{"formula": "NiCo2Se6", "sg": "C2/m", "xc": "r2SCAN+rVV10", "states at the Fermi level per eV per atom of its element (Ni 3d)": 0.20, "states at the Fermi level per eV per atom of its element (Co 3d)": 0.50, "states at the Fermi level per eV per atom of its element (Se 4p)": 0.41}